DFT results

| crystal | space group | method | result |
|---|---|---|---|
| monoclinic Ba₃Ge₂P₄ | No. 15 | r2SCAN+rVV10 | elastic tensor component C11 85.5 GPa; elastic tensor component C12 39.6 GPa; elastic tensor component C13 18.1 GPa; elastic tensor component C22 82.4 GPa; elastic tensor component C23 15.4 GPa; elastic tensor component C33 95.0 GPa |
| orthorhombic Ge₂O₃(SO₄) | No. 31 | r2SCAN+rVV10 | elastic tensor component C11 126 GPa; elastic tensor component C12 8.1 GPa; elastic tensor component C13 51.3 GPa; elastic tensor component C22 14.7 GPa; elastic tensor component C23 7.5 GPa; elastic tensor component C33 62.8 GPa |
| tetragonal VW₂Cr₃ | No. 123 | DFT-r2SCAN | elastic tensor component C11 452 GPa; elastic tensor component C12 120 GPa; elastic tensor component C13 116 GPa; elastic tensor component C33 452 GPa; elastic tensor component C44 88.4 GPa; elastic tensor component C66 92.5 GPa |
| triclinic CuFe₂V₃O₁₂ | No. 2 | r2SCAN+U | elastic tensor component C11 205 GPa; elastic tensor component C12 62.8 GPa; elastic tensor component C13 69.0 GPa; elastic tensor component C22 107 GPa; elastic tensor component C23 41.1 GPa; elastic tensor component C33 104 GPa |